[MVS] MgPbSeTe (R3m): computed minimum direct band gap = 1.798 eV